DFT results

ZnAl₂O₄ spinel by r2SCAN -> r2SCAN-calculated ε_inf 3.22
monoclinic Sc₃Zr₂N₄ (space group C2/m), (101) surface by r2SCAN -> electron work function 2.90 eV
Ni5SnAs2 (space group Immm) by r2SCAN -> theoretical density 8.70 g/cc, formation energy with respect to competing phases 34 meV atom⁻¹, cohesive energy (E_coh) 4.25 eV/atom, DOS(E_F) 0.64 per eV per atom
tetragonal ordered Mg₀.₅Hg₀.₅S (space group I-42d) by HSEsol (remark: without LO-TO splitting) -> top zone-centre optical mode 360 1/cm